Calculated properties

low-density a-InGaZnO4 model with ρ = 4.75 g·cm⁻³, O atom (neighbours In at 2.14 Å (which has 5 O), Zn at 2.16 Å (4 O), In at 2.23 Å (5 O), In at 2.28 Å (5 O); 2.33 Å from the defect) at interstitial H (charge 0; as H on metal; nearest metals Zn at 1.7 Å, In at 2.6 Å, In at 2.8 Å, In at 3.0 Å and Ga at 3.2 Å) by DFT (r2SCAN) (remark: a learned potential made the glass; the structure isn't a minimum in HSE06; this form is never the stable one in HSE06) => s-channel spin population in the atom's projector augmented-wave sphere 0.004 electrons, p-projected spin density integrated over the atomic PAW sphere 0.076 electrons